| Crystal | Space group | Method | Remark | Energy of mixing from NiH and CoH in the Fm-3m structure [meV/atom] |
|---|---|---|---|---|
| CoNiH2 | P4/mmm | vdW-DF-cx | doubtful: it includes the strain energy of another functional's geometry | 36.50 |
| CoNi3H4 | Pm-3m | r2SCAN meta-GGA | doubtful: it includes the strain energy of another functional's geometry | 35.57 |